Calculated properties

| compound | case | theory | remark | segregation energy at the preferred site with respect to the substitutional position in bulk Ru (negative = exothermic) [eV] |
|---|---|---|---|---|
| Ni at the (11-24)[1-100] symmetric tilt grain boundary of hcp Ru | areal solute density 1/0.65 nm⁻² | r²SCAN | this method missed its lab check | -0.37 |